Computed values

Si vacancy near the Si3N4/Si(111) interface, site with 4 bonded Si neighbours, 7.0 Å into Si from interface 1 / r2SCAN (remark: one site in one model; the same calculation in HSE06 missed its lab check) / thermodynamic charge-state transition energy (0/-1) from the top of the silicon valence band 0.57 eV
an O vacancy near the interface of SiO2 on Si(111), 2.5 Å into the amorphous SiO2 from interface 2, at a site bonded to 2 Si / HISS (remark: one site in one model; one charge is only metastable; the carrier is trapped on other atoms nearby; its rebonding leaves an atom further out short of a bond; the defect moves or rebonds away from this site; the same calculation in HSE06 missed its lab check) / thermodynamic charge-state transition energy (+1/0) from the top of the silicon valence band -2.13 eV
H_i close to the Si(001)–HfO2 boundary, 0.6 Å inside a-HfO2, from interface 2, the lower Si(001)/a-HfO2 interface, bonded to 1 O in the +1 charge state and to 1 Si in the -1 state / TASK (remark: one site in one model; one charge is only metastable; the same calculation in HSE06 missed its lab check) / thermodynamic charge-state transition energy (+1/0) from the top of the silicon valence band 1.17 eV / thermodynamic charge-state transition energy (0/-1) from the top of the silicon valence band -0.26 eV
Si vacancy near the Si2N2O/Si(001) interface, site with 4 bonded Si neighbours, 2.3 Å into Si from interface 1 / HISS (remark: one site in one model; a nearby site is lower; a lower state of another sort isn't counted; includes a wider rearrangement of the stack; the same calculation in HSE06 missed its lab check) / thermodynamic charge-state transition energy (+1/0) from the top of the silicon valence band 1.01 eV
near-interfacial oxygen vacancy in the HfSiO4/Si(001) system, interface 1: HfSiO4/top Si(001) face, depth into amorphous HfSiO4: 2.7 Å, site coordination: 2 Hf + 1 Si / r2SCAN (remark: one site in one model; includes a wider rearrangement of the stack; not converged with the cell's size; a lower structure may be missing; the same calculation in HSE06 missed its lab check) / thermodynamic charge-state transition energy (+2/0) from the top of the silicon valence band 0.51 eV
Si vacancy near the Al2O3/Si(001) interface, 4.6 Å into the Si from interface 2, the lower (001) face of Si against Al2O3, at a site bonded to 4 Si / TASK (remark: one site in one model; a nearby site is lower; a lower state of another sort isn't counted; not converged with the cell's size; the same calculation in HSE06 missed its lab check) / thermodynamic charge-state transition energy (-1/-2) from the top of the silicon valence band 0.43 eV
interstitial Si near the interface of Si4O5N2 on Si(001), depth 1.6 Å in Si (interface 1), bonded to 5 Si in charge state +2 and to 4 Si in charge state -1 / TASK (remark: one site in one model; one charge is only metastable; the defect moves or rebonds away from this site; the same calculation in HSE06 missed its lab check) / thermodynamic charge-state transition energy (0/-1) from the top of the silicon valence band 1.30 eV
V_Si near the interface of Hf0.5Zr0.5O2/SiO2 on Si(001), SiO2/Si(001) interface 1 at the upper face of the Si, 1.7 Å deep in Si, site with Si coordination number 4 / TASK (remark: one site in one model; a metastable level in HSE06; a nearby site is lower; a lower state of another sort isn't counted; includes a wider rearrangement of the stack; not converged with the cell's size; the same calculation in HSE06 missed its lab check) / thermodynamic charge-state transition energy (-1/-2) from the top of the silicon valence band 0.92 eV